Computed values

Q: What does r2SCAN give for an O atom (neighbours Ga at 1.83 Å (which has 4 O), In at 2.03 Å (6 O), In at 2.13 Å (5 O); 3.92 Å from the defect) at interstitial H (charge -1; as H on metal; nearest metals Ga at 1.5 Å, Ga at 2.5 Å, Ga at 2.6 Å, Zn at 3.2 Å and Ga at 3.4 Å) in amorphous InGaZnO4 with a low mass density of 5.53 g cm⁻³ (remark: not checked against measurements; a learned potential made the glass; usually not the lowest form at this charge; includes a lasting rearrangement of the glass; without the cell's charged background, about 0.2 eV higher per unit of positive charge; with the core hole its sign may differ)?
A: The initial-state O 1s binding-energy shift (relative to its element's mean in the defect-free film) is -0.28 eV and the initial-state O 1s binding-energy shift (relative to the same atom without the defect) is -1.15 eV.

Task: estimate the r²SCAN+rVV10 result for a gain peak (mostly the bend of NH bonded to Hf and N) in the infrared difference spectrum (after less before, reacting groups only, field normal to the surface, 20 cm-1 line width) of the step O-HfCl3* + N2H4 → O-HfCl2(NHNH2)* + HCl (earlier: HfCl4 binds at O-H and loses Cl as HCl) on SiO2(101) (α-cristobalite, 4.9 single silanols/nm²) (1.6 nm² surface cell) (remark: not checked against measurements; the product may have lower forms).
Answer: infrared intensity gained (per cell, as that of one line of the same height) 4.6 km/mol

Q: What does HSE06 on r²SCAN+rVV10 geometries give for a free-standing (101) slab of polar orthorhombic (Pca21) HfO2 with 5 cation layers (polar axis along c, clean surfaces) (remark: not checked against measurements; it may have no barrier to the lower form; only metastable)?
A: The vacuum level at the polarization's positive face minus that at its negative face is -1.26 eV.

Task: estimate the RPBE//rev-vdW-DF2 result for CH2C(O)CHCHC(CC)CC* + O* → CH2C(O)CHCC(CC)CC* + OH* on Ru(10-11) (remark: not checked against measurements).
Answer: reaction energy (each species adsorbed separately) 0.85 eV